DFT results

According to r2SCAN+rVV10, P63/mmc La(0001) on Fm-3m CaO(100) (remark: this method failed a lab check: work of separation) has a work of separation of 0.749 J m⁻².